regular Si atom (as a self-trapping site) near the interface of Si4O5N2 on Si(001), 0.6 Å deep in the a-Si4O5N2 layer measured from interface 1, bonded to 1 N and 3 O / r2SCAN (remark: one site in one model; shallow levels aren't counted) / charge state stable for all Fermi levels in the Si band gap: 0.00 e
V_O close to the interface in SiO2/Si(001) model 2, distance to interface 1 = 2.5 Å, in a-SiO2, Si coordination number 2 / HISS (remark: one site in one model; shallow levels aren't counted) / charge state stable for all Fermi levels in the Si band gap: 0.00 e
N dangling bond (backed by three Si) near the interface of Si3N4 on Si(111), 5.1 Å into the a-Si3N4 from interface 1 / r2SCAN (remark: one site in one model; shallow levels aren't counted) / charge state stable for all Fermi levels in the Si band gap: -1 e
Si dangling bond (backed by two Si and one O) with P in place of the Si near the interface of HfO2/SiO2 on Si(001), d = 0.6 Å into Si, interface 1: upper Si(001)/SiO2 / HISS (remark: one site in one model; shallow levels aren't counted) / charge state stable for all Fermi levels in the Si band gap: 0.00 e